Relaxed structures from a DFT study of interstitial H in amorphous In-Si oxide (In:Si = 14:1)

They can include metastable forms and reference structures, such as a clean host or a free molecule. Learned potentials proposed many of the starting structures, and made any amorphous part.

A periodic cell (HIn56O92Si4, charge +1), relaxed in HSE06:
153
Lattice="12.6699 0 0 0 12.6699 0 0 0 12.6699" pbc="T T T"
In 10.797 3.824 0.048
O 10.783 1.692 0.077
O 8.622 10.956 0.127
In 1.611 3.743 0.231
In 5.06 4.407 0.248
In 2.918 7.394 0.151
O 8.274 7.096 0.597
O 12.499 4.846 0.655
O 3.249 10.283 0.754
H 4.87 1.515 0.897
In 7.955 9.108 0.862
O 7.919 1.793 0.997
O 6.818 4.255 1.179
O 3.947 5.888 1.196
O 12.478 9.94 1.236
O 4.853 2.344 1.425
In 10.664 11.172 1.412
In 1.498 11.085 1.682
O 12.573 12.577 1.767
O 9.749 4.184 1.878
O 1.741 7.403 1.899
In 12.404 7.986 1.864
In 4.953 9.954 1.855
O 1.642 2.792 2.041
In 8.089 5.513 2.017
In 9.809 1.745 2.176
O 9.624 9.545 2.324
O 2.608 0.263 2.63
In 6.721 2.566 2.572
O 11.005 6.732 2.623
O 6.885 9.634 2.588
O 9.595 12.387 2.633
In 3.395 2.292 2.986
O 11.514 2.592 3.132
In 3.2 6.338 3.057
O 4.479 8.156 3.071
O 4.925 11.664 3.058
In 0.489 1.329 3.213
In 11.421 4.743 3.196
O 7.913 6.896 3.451
O 2.568 10.561 3.509
In 8.346 10.888 3.632
Si 3.457 11.945 3.618
In 9.684 7.919 3.703
O 8.472 2.021 3.809
O 6.934 4.252 3.836
O 3.558 4.36 3.768
O 12.616 9.008 3.82
O 5.239 1.959 4.026
O 0.521 5.505 4.135
In 6.448 8.131 4.174
O 1.869 2.108 4.738
In 3.335 9.053 4.715
O 0.426 12.385 4.694
O 7.328 12.257 4.787
O 10.109 5.166 4.903
O 8.256 9.156 4.891
In 8.646 3.749 5.027
In 5.249 3.867 5.088
In 1.733 4.149 5.104
O 2.688 7.067 5.075
In 0.431 7.448 5.085
In 12.187 10.617 5.097
O 3.544 12.485 5.146
O 10.042 11.346 5.229
O 5.281 9.396 5.334
In 5.575 0.341 5.529
In 9.023 0.595 5.472
O 10.735 8.056 5.46
O 5.715 6.506 5.661
O 1.544 9.449 5.953
O 9.899 2.366 6.085
In 1.622 0.447 6.224
O 7.025 4.263 6.434
O 3.48 4.569 6.369
In 9.572 9.63 6.49
O 5.108 2.212 6.628
In 10.318 6.358 6.66
O 0.519 3.796 6.794
Si 6.728 5.839 6.8
In 3.882 6.612 6.966
O 12.609 6.923 6.998
O 8.094 6.648 7.05
O 11.658 10.291 7.15
O 7.774 0.847 7.219
In 5.811 9.649 7.263
O 5.501 11.696 7.337
O 12.476 0.79 7.45
In 11.451 2.694 7.36
O 3.631 8.821 7.406
Si 2.257 9.752 7.389
O 2.437 11.346 7.507
O 7.939 10.053 7.715
In 3.418 3.072 7.757
O 2.572 1.242 7.913
O 10.915 4.873 8.002
O 10.049 8.057 8.049
In 6.601 2.355 8.079
O 5.706 5.857 8.067
In 0.526 5.299 8.258
In 12.037 8.49 8.459
In 11.707 11.837 8.6
In 7.422 12.021 8.58
O 2.728 6.211 8.681
O 1.37 9.242 8.651
In 3.963 12.347 8.674
In 8.153 7.994 8.918
O 6.123 8.455 8.942
O 7.751 3.65 9.084
O 1.797 3.686 9.214
O 5.753 0.813 9.312
O 4.735 3.432 9.316
O 9.689 12.148 9.348
O 10.715 2.618 9.361
In 9.626 4.394 9.623
O 0.192 6.845 9.656
In 1.263 1.69 9.761
In 6.49 5.03 9.893
In 2.264 7.869 9.897
O 11.572 10.003 9.905
O 8.333 6.14 10.051
O 4.1 10.767 10.079
O 12.309 0.407 10.197
In 3.306 4.815 10.313
O 7.202 10.957 10.326
O 3.018 0.657 10.441
In 10.178 1.141 10.646
In 5.508 9.361 10.685
O 8.822 8.713 10.82
In 9.52 10.624 10.818
In 4.739 1.833 10.91
O 3.903 8.081 11.138
O 10.788 5.338 11.199
O 5.08 5.584 11.178
O 8.14 0.973 11.28
O 6.367 2.917 11.644
O 0.722 2.314 11.713
O 8.97 3.43 11.673
O 1.966 5.653 11.741
In 12.642 6.373 11.705
In 9.56 6.991 11.684
O 1.262 8.311 11.712
In 12.575 9.884 11.749
In 3.361 11.649 11.793
O 3.496 3.345 11.92
Si 7.818 2.374 12.12
O 11.097 11.503 12.079
In 6.928 11.985 12.109
O 1.299 11.573 12.186
O 5.078 0.19 12.348
In 12.6 0.525 12.396
O 11.377 7.876 12.468
O 6.066 9.833 12.654

A periodic cell (HIn56O92Si4, charge -1), relaxed in r2SCAN:
153
Lattice="12.6699 0 0 0 12.6699 0 0 0 12.6699" pbc="T T T"
In 10.825 3.784 0.028
O 6.033 9.692 0.01
O 10.766 1.657 0.169
In 1.561 3.707 0.203
In 2.992 7.488 0.179
O 8.569 10.958 0.157
In 5.116 4.395 0.291
O 7.223 4.204 0.533
O 8.28 7.041 0.641
O 12.48 4.842 0.732
O 3.194 10.099 0.74
In 7.933 9.068 0.852
O 7.903 1.796 1.048
O 4.142 6.014 1.215
O 12.482 9.905 1.254
O 4.963 2.694 1.508
In 10.676 11.126 1.479
In 1.5 11.046 1.708
In 4.956 9.948 1.84
O 12.585 12.549 1.802
O 9.778 4.086 1.891
O 1.748 7.334 1.874
In 12.412 7.953 1.877
O 1.599 2.795 2.042
In 8.043 5.364 1.985
In 9.815 1.732 2.226
O 9.62 9.461 2.313
O 2.637 0.287 2.646
In 6.675 2.269 2.64
O 10.991 6.688 2.573
O 6.891 9.621 2.608
O 9.553 12.368 2.612
In 3.447 2.324 2.836
In 3.229 6.344 3.049
O 4.974 11.709 2.966
In 11.474 4.709 3.136
O 4.455 8.179 3.093
O 11.532 2.552 3.234
In 0.528 1.299 3.251
O 7.837 6.798 3.413
O 6.924 4.17 3.548
O 2.623 10.599 3.508
Si 3.537 11.982 3.615
In 9.629 7.802 3.69
In 8.377 10.838 3.652
O 3.566 4.365 3.751
O 0.077 8.981 3.781
O 8.46 1.917 3.898
O 5.215 1.846 4.091
O 0.544 5.503 4.092
In 6.424 8.122 4.161
O 1.933 2.095 4.739
In 3.328 9.078 4.745
O 10.088 5.209 4.833
O 0.42 12.399 4.784
In 8.648 3.743 4.936
O 8.237 9.04 4.918
O 7.415 12.166 4.913
In 5.24 3.811 5.037
O 10.12 11.122 5.027
In 1.754 4.138 5.069
O 2.688 7.074 5.081
In 0.436 7.42 5.086
In 12.226 10.563 5.084
O 3.636 12.441 5.168
O 5.29 9.493 5.294
O 10.791 8.014 5.402
In 5.675 0.345 5.681
In 9.099 0.538 5.675
O 5.712 6.627 5.687
O 1.513 9.467 5.966
O 9.863 2.465 6.117
In 1.722 0.451 6.233
O 6.994 4.336 6.212
O 3.48 4.601 6.343
In 9.599 9.6 6.462
In 10.335 6.341 6.639
O 5.093 2.276 6.656
O 0.535 3.845 6.759
Si 6.722 5.855 6.768
In 3.877 6.62 6.974
O 12.629 6.944 7.02
O 8.108 6.614 7.066
H 10.247 12.651 7.091
O 7.558 0.87 7.211
In 5.845 9.62 7.234
O 11.658 10.298 7.164
In 11.456 2.741 7.349
O 3.615 8.827 7.375
Si 2.242 9.768 7.4
O 5.495 11.652 7.415
O 2.435 11.358 7.497
O 0.029 0.983 7.663
O 7.973 10.047 7.732
In 3.375 3.126 7.76
O 2.687 1.237 7.905
O 10.948 4.888 8.011
O 5.699 5.788 8.035
O 10.055 8.034 8.028
In 6.465 2.343 8.241
In 0.547 5.317 8.275
In 12.029 8.535 8.477
In 11.453 11.993 8.492
In 7.396 12.015 8.636
O 2.721 6.199 8.691
O 1.367 9.268 8.673
In 3.936 12.329 8.728
O 7.735 3.738 8.933
In 8.162 7.979 8.922
O 6.114 8.402 8.909
O 1.748 3.678 9.226
O 10.668 2.593 9.335
O 4.693 3.419 9.335
O 5.683 0.766 9.426
O 9.487 12.185 9.5
In 1.11 1.618 9.64
In 9.617 4.39 9.604
O 0.197 6.877 9.677
In 6.46 5 9.93
In 2.268 7.88 9.904
O 11.467 10.007 9.915
O 3.997 10.658 10.031
O 8.332 6.121 10.071
O 12.124 0.36 10.231
In 3.283 4.793 10.351
O 7.096 10.92 10.37
O 2.886 0.606 10.466
In 9.996 1.236 10.739
In 5.531 9.363 10.669
O 8.76 8.687 10.867
In 9.501 10.601 10.882
In 4.615 1.752 11.069
O 3.931 8.057 11.1
O 10.826 5.326 11.197
O 5.047 5.595 11.204
O 7.995 1.106 11.391
O 6.275 2.939 11.469
O 9.045 3.347 11.575
O 0.598 2.33 11.651
In 12.661 6.389 11.733
In 9.546 6.95 11.712
O 1.273 8.33 11.731
In 12.527 9.863 11.742
O 1.971 5.661 11.797
In 3.301 11.534 11.772
O 3.443 3.333 11.954
O 11.076 11.447 12.149
In 6.937 12.084 12.121
O 1.264 11.543 12.217
O 4.988 0.03 12.336
Si 7.69 2.661 12.274
In 12.545 0.493 12.379
O 11.361 7.886 12.46

A periodic cell (HIn56O92Si4, charge -1), relaxed in HSE06:
153
Lattice="12.6699 0 0 0 12.6699 0 0 0 12.6699" pbc="T T T"
O 6.01 9.603 0.015
In 10.781 3.818 0.051
In 2.987 7.342 0.127
O 8.525 10.961 0.121
O 10.774 1.687 0.154
In 1.554 3.654 0.177
In 5.118 4.366 0.269
O 7.216 4.23 0.537
O 12.497 4.812 0.634
O 8.309 7.077 0.647
O 3.218 10.236 0.756
In 7.916 9.092 0.858
O 7.921 1.842 1.069
O 4.159 5.973 1.216
O 12.532 9.897 1.29
O 4.966 2.709 1.531
In 10.733 11.112 1.525
In 1.525 11.091 1.697
In 4.957 9.957 1.829
O 12.604 12.56 1.797
O 9.779 4.139 1.907
O 1.782 7.297 1.859
In 12.463 7.942 1.891
O 1.617 2.783 2.03
In 8.031 5.389 1.982
In 9.815 1.725 2.223
O 9.618 9.488 2.308
In 6.679 2.3 2.646
O 11.039 6.702 2.616
O 6.893 9.657 2.608
O 9.575 12.364 2.598
O 2.648 0.297 2.666
In 3.451 2.333 2.842
In 3.271 6.347 3.047
O 4.97 11.691 2.991
O 4.469 8.188 3.088
In 0.528 1.315 3.246
O 11.529 2.56 3.204
In 11.428 4.714 3.212
O 7.85 6.833 3.393
O 2.614 10.607 3.525
O 6.933 4.184 3.559
Si 3.536 11.979 3.627
In 9.64 7.835 3.665
In 8.38 10.866 3.652
O 3.566 4.373 3.772
O 0.051 8.964 3.82
O 8.466 1.929 3.886
O 5.221 1.864 4.095
O 0.517 5.482 4.133
In 6.437 8.148 4.154
O 1.905 2.103 4.741
In 3.331 9.075 4.733
O 0.415 12.402 4.793
In 8.635 3.726 4.949
O 10.069 5.18 4.868
O 8.242 9.072 4.891
O 7.423 12.2 4.913
In 5.245 3.814 5.04
O 10.128 11.128 5.041
In 1.748 4.134 5.086
O 2.692 7.075 5.066
In 0.435 7.404 5.096
In 12.235 10.566 5.106
O 3.64 12.455 5.173
O 5.281 9.459 5.317
O 10.747 7.997 5.406
In 5.672 0.35 5.676
In 9.097 0.535 5.704
O 5.705 6.624 5.664
O 1.532 9.456 5.965
O 9.873 2.445 6.109
In 1.719 0.447 6.228
O 6.993 4.353 6.207
O 3.471 4.579 6.353
In 9.595 9.592 6.446
In 10.315 6.347 6.648
O 5.14 2.275 6.659
Si 6.714 5.873 6.749
O 0.492 3.861 6.755
In 3.864 6.607 6.96
O 12.615 6.952 7.02
O 8.092 6.635 7.061
H 10.25 12.642 7.12
In 5.828 9.617 7.248
O 11.655 10.303 7.175
O 7.589 0.856 7.255
In 11.441 2.745 7.365
O 3.616 8.805 7.385
Si 2.25 9.749 7.401
O 5.502 11.65 7.405
O 2.443 11.337 7.5
O 0.034 0.992 7.691
O 7.968 10.039 7.705
In 3.404 3.096 7.755
O 2.71 1.219 7.868
O 10.919 4.901 8.017
O 5.687 5.813 8.012
O 10.052 8.047 8.024
In 6.486 2.325 8.263
In 0.54 5.319 8.26
In 12.02 8.539 8.483
In 11.442 11.99 8.506
In 7.406 11.979 8.628
O 2.708 6.187 8.677
O 1.369 9.239 8.662
In 3.944 12.313 8.718
In 8.166 8.005 8.921
O 6.125 8.424 8.924
O 7.708 3.756 8.951
O 1.753 3.652 9.195
O 10.624 2.615 9.328
O 4.698 3.413 9.325
O 5.678 0.764 9.419
O 9.479 12.169 9.535
In 1.113 1.597 9.629
In 9.592 4.415 9.609
O 0.186 6.858 9.668
In 6.445 5.056 9.895
In 2.252 7.855 9.896
O 11.506 10.003 9.94
O 3.986 10.662 10.04
O 8.309 6.149 10.067
O 12.075 0.374 10.23
In 3.272 4.754 10.327
O 2.894 0.605 10.428
O 7.046 10.912 10.351
In 9.988 1.26 10.729
In 5.496 9.357 10.679
O 8.814 8.703 10.832
In 9.543 10.604 10.914
In 4.617 1.747 11.05
O 3.903 8.041 11.094
O 10.783 5.35 11.201
O 5.023 5.564 11.183
O 8.011 1.129 11.413
O 6.262 2.921 11.508
O 0.656 2.254 11.635
O 9.033 3.371 11.583
In 12.649 6.367 11.715
In 9.549 6.983 11.713
O 1.278 8.288 11.732
O 1.968 5.627 11.759
In 12.553 9.834 11.771
In 3.29 11.564 11.756
O 3.442 3.314 11.943
In 6.937 12.106 12.059
O 11.089 11.402 12.197
O 1.248 11.54 12.191
O 4.998 0.033 12.304
Si 7.691 2.679 12.288
In 12.521 0.474 12.364
O 11.389 7.871 12.483

A periodic cell (HIn56O92Si4, charge -1), relaxed in r2SCAN:
153
Lattice="12.6699 0 0 0 12.6699 0 0 0 12.6699" pbc="T T T"
O 10.806 1.703 0.119
O 6.074 9.728 0.064
In 1.616 3.8 0.203
In 2.995 7.533 0.178
O 8.693 10.886 0.198
In 5.15 4.436 0.261
O 7.275 4.444 0.29
O 12.517 4.908 0.721
O 8.378 7.075 0.718
O 3.209 10.134 0.742
In 7.956 9.064 0.907
O 8.102 2.199 1.069
O 4.105 6.007 1.2
O 12.451 9.952 1.226
O 5.068 2.688 1.436
In 10.634 11.156 1.4
H 6.811 0.038 1.622
In 1.483 11.078 1.664
O 12.594 12.601 1.741
O 9.847 4.188 1.861
O 1.746 7.388 1.876
In 12.403 8.007 1.863
In 4.958 9.977 1.866
O 1.635 2.825 2.013
In 8.017 5.312 1.978
In 9.888 1.773 2.189
O 9.638 9.519 2.409
O 2.626 0.29 2.611
In 6.691 1.897 2.568
O 11.042 6.746 2.646
O 6.887 9.621 2.641
O 9.624 12.398 2.643
In 3.495 2.327 2.706
In 3.211 6.347 3.044
In 11.506 4.753 3.118
O 4.446 8.19 3.092
O 4.885 11.625 3.143
In 0.54 1.32 3.206
O 11.564 2.598 3.207
O 7.819 6.755 3.446
O 6.936 4.016 3.451
O 2.501 10.586 3.502
Si 3.407 11.96 3.648
O 3.573 4.345 3.707
In 9.6 7.805 3.697
In 8.359 10.877 3.652
O 8.497 1.887 3.849
O 0.009 9.021 3.795
O 5.15 1.782 4.02
O 0.582 5.511 4.09
In 6.416 8.123 4.179
O 1.866 2.073 4.741
In 3.31 9.094 4.728
O 0.398 12.359 4.667
O 10.098 5.186 4.83
O 7.298 12.232 4.808
In 8.645 3.732 4.859
In 5.274 3.763 4.917
O 8.225 9.089 4.928
In 1.758 4.106 5.054
O 2.685 7.086 5.074
In 0.428 7.441 5.061
In 12.159 10.591 5.097
O 9.998 11.327 5.246
O 3.469 12.425 5.2
O 5.266 9.46 5.338
O 10.74 8.063 5.423
In 8.999 0.582 5.548
In 5.523 0.255 5.587
O 5.701 6.6 5.656
O 1.504 9.472 5.97
O 9.841 2.411 6.095
In 1.569 0.449 6.22
O 6.983 4.312 6.154
O 3.49 4.572 6.305
In 9.538 9.61 6.513
O 5.114 2.204 6.594
In 10.313 6.347 6.619
Si 6.714 5.829 6.735
O 0.533 3.798 6.764
In 3.878 6.602 6.939
O 8.095 6.603 7.033
O 12.606 6.932 6.982
O 11.616 10.297 7.166
O 7.739 0.814 7.277
In 11.443 2.706 7.323
In 5.779 9.628 7.291
O 12.404 0.774 7.399
O 3.594 8.844 7.416
Si 2.22 9.78 7.408
O 5.46 11.679 7.381
O 2.371 11.377 7.528
In 3.411 3.095 7.713
O 7.921 10.06 7.789
O 2.527 1.279 7.898
O 10.948 4.884 7.969
O 5.711 5.784 8.016
O 10.03 8.025 8.04
In 6.537 2.33 8.129
In 0.543 5.313 8.245
In 12.019 8.493 8.463
In 11.625 11.872 8.631
O 2.732 6.228 8.662
O 1.337 9.272 8.676
In 7.363 12.03 8.702
In 3.902 12.375 8.691
O 7.767 3.744 8.86
In 8.131 7.946 8.928
O 6.099 8.433 8.971
O 1.777 3.727 9.209
O 5.696 0.8 9.34
O 10.725 2.598 9.326
O 4.711 3.414 9.288
O 9.609 12.212 9.414
In 9.646 4.408 9.569
O 0.213 6.874 9.646
In 1.222 1.731 9.744
In 6.48 4.953 9.922
In 2.321 7.909 9.886
O 11.48 10.003 9.895
O 4.047 10.697 9.989
O 8.335 6.108 10.066
O 12.317 0.416 10.185
In 3.314 4.816 10.313
O 2.938 0.651 10.438
O 7.181 11.051 10.521
In 9.983 1.262 10.719
In 5.587 9.451 10.722
O 8.761 8.691 10.838
In 9.442 10.637 10.86
In 4.693 1.762 11.045
O 3.953 8.143 11.126
O 10.854 5.372 11.172
O 5.055 5.627 11.155
O 6.34 2.978 11.4
O 8.033 1.126 11.505
O 9.116 3.385 11.472
O 0.628 2.41 11.693
In 0.01 6.435 11.709
In 9.537 6.96 11.713
O 1.28 8.359 11.699
In 12.524 9.886 11.726
In 3.316 11.548 11.74
O 2.001 5.71 11.761
O 3.483 3.357 11.927
O 11.095 11.529 12.064
Si 7.76 2.796 12.234
O 1.28 11.554 12.177
O 4.962 0.043 12.265
In 12.577 0.537 12.351
In 6.985 12.163 12.444
O 11.366 7.921 12.451
In 10.872 3.83 12.669

A periodic cell (HIn56O92Si4, charge -1), relaxed in HSE06:
153
Lattice="12.6699 0 0 0 12.6699 0 0 0 12.6699" pbc="T T T"
In 10.833 3.847 0.017
O 10.8 1.721 0.102
In 2.988 7.415 0.133
O 6.058 9.561 0.066
O 8.763 10.772 0.141
In 1.61 3.761 0.194
In 5.138 4.417 0.24
O 7.238 4.335 0.436
O 12.516 4.879 0.654
O 8.379 7.07 0.66
O 3.254 10.295 0.772
In 7.94 9.044 0.931
O 8.034 2.028 1.064
O 4.115 5.979 1.201
O 12.475 9.953 1.24
In 10.616 11.112 1.369
O 5.027 2.726 1.475
H 6.842 12.255 1.511
In 1.497 11.118 1.645
O 12.637 12.626 1.727
In 4.995 10.035 1.848
O 9.819 4.194 1.871
O 1.768 7.367 1.862
In 12.433 8.004 1.873
O 1.646 2.847 2.025
In 8.046 5.383 1.971
In 9.871 1.743 2.184
O 9.629 9.528 2.423
O 2.648 0.32 2.631
In 6.697 2.211 2.615
O 9.646 12.38 2.617
O 11.055 6.753 2.651
O 6.888 9.638 2.651
In 3.482 2.347 2.755
In 3.255 6.367 3.04
O 4.457 8.214 3.083
In 0.532 1.343 3.195
O 11.544 2.602 3.171
In 11.46 4.756 3.163
O 4.878 11.612 3.222
O 7.84 6.838 3.395
O 6.945 4.139 3.521
O 2.475 10.61 3.515
In 8.351 10.904 3.643
O 3.566 4.375 3.746
In 9.626 7.844 3.702
Si 3.389 11.972 3.666
O 8.489 1.935 3.846
O 12.652 9.01 3.828
O 5.178 1.851 4.034
O 0.532 5.503 4.138
In 6.424 8.149 4.18
O 1.828 2.102 4.741
In 3.313 9.102 4.696
O 0.386 12.375 4.671
O 7.309 12.26 4.82
In 8.645 3.741 4.908
O 10.079 5.189 4.851
O 8.224 9.124 4.922
In 5.242 3.808 4.984
In 1.737 4.124 5.076
O 2.69 7.092 5.061
In 0.44 7.444 5.077
In 12.155 10.611 5.097
O 3.452 12.474 5.206
O 9.997 11.348 5.25
O 10.715 8.061 5.438
O 5.248 9.403 5.376
In 5.51 0.261 5.545
In 8.992 0.588 5.567
O 5.692 6.564 5.629
O 1.539 9.456 5.964
O 9.847 2.405 6.092
In 1.547 0.469 6.215
O 6.98 4.312 6.187
O 3.473 4.562 6.334
In 9.531 9.625 6.504
O 5.136 2.203 6.604
In 10.313 6.359 6.63
Si 6.704 5.84 6.73
O 0.494 3.812 6.775
In 3.867 6.609 6.939
O 8.081 6.618 7.021
O 12.597 6.936 6.985
O 11.616 10.308 7.159
O 7.804 0.803 7.333
In 11.425 2.707 7.345
In 5.775 9.646 7.307
O 12.384 0.779 7.391
O 3.602 8.822 7.45
Si 2.236 9.763 7.406
O 5.463 11.691 7.355
O 2.388 11.357 7.527
In 3.425 3.07 7.724
O 7.917 10.074 7.773
O 2.524 1.271 7.877
O 10.914 4.892 7.979
O 5.7 5.818 8.007
O 10.028 8.04 8.024
In 6.564 2.302 8.126
In 0.529 5.313 8.245
In 12.011 8.499 8.46
In 11.637 11.873 8.63
O 2.72 6.219 8.659
O 1.335 9.249 8.655
In 7.369 12.012 8.717
In 3.91 12.358 8.676
O 7.745 3.735 8.876
In 8.128 7.941 8.905
O 6.117 8.466 8.98
O 1.775 3.711 9.198
O 5.698 0.797 9.315
O 10.682 2.611 9.331
O 4.71 3.42 9.285
O 9.637 12.192 9.434
In 9.616 4.412 9.584
O 0.197 6.861 9.641
In 1.243 1.721 9.75
In 6.46 4.965 9.89
In 2.3 7.897 9.875
O 11.534 10.008 9.899
O 4.064 10.711 10.008
O 8.309 6.107 10.055
O 12.311 0.441 10.162
In 3.303 4.797 10.302
O 2.957 0.657 10.395
O 7.185 11.042 10.533
In 9.992 1.26 10.71
O 8.842 8.676 10.744
In 5.56 9.43 10.737
In 9.489 10.61 10.84
In 4.705 1.768 11.011
O 5.048 5.602 11.145
O 3.918 8.122 11.116
O 10.825 5.375 11.171
O 6.336 2.982 11.421
O 8.046 1.134 11.46
O 9.082 3.411 11.525
O 0.68 2.348 11.699
O 1.991 5.677 11.746
In 12.668 6.415 11.699
In 9.558 6.987 11.68
O 1.28 8.326 11.698
In 12.56 9.879 11.737
In 3.33 11.602 11.734
O 3.481 3.349 11.912
O 11.131 11.525 12.066
O 1.286 11.552 12.145
O 4.983 0.08 12.213
In 12.567 0.52 12.339
Si 7.744 2.755 12.252
In 7.024 12.163 12.409
O 11.389 7.906 12.463
